DFT results

formula & case & functional & remark & r(C-H) [Å] & r(C-O) [Å] & shortest C–C bond length [Å] & longest C–C bond length [Å] & height along the surface normal, measured from the adsorbate-free slab's topmost heavy atom [Å] \\
\hline
amorphous Al2O3 with 7.2 F per nm² & C atom (bonded to H, O and 2 C) of intact adsorbed AlMe2(OiPr), coverage 0.90 per nm² & r²SCAN+rVV10 & one small patch, and a learned potential made the glass; the surface is metastable, as it has a lower form; a bond of the surface opens & 1.10 & 1.48 & 1.51 & 1.52 & 1.2 \\